stannite Cu2CdSiTe4 (I-42m), B substituting for Cu, 1 in 8 by r2SCAN -> unit-cell parameter a 6.130 Å, ⟨d⟩ from the doped site to its 4 NNs 2.418 Å, volumetric strain based on volume per atom 0.110 %
Ga3AlIn2P4As2 (C2) by PBEsol -> formation energy -0.32 eV/atom